Computed values

PBEsol run on orthorhombic Hf3Se (110) surface [Cmcm, no. 63], 10.1 Å thin film finished: surface energy = 1.87 J/m2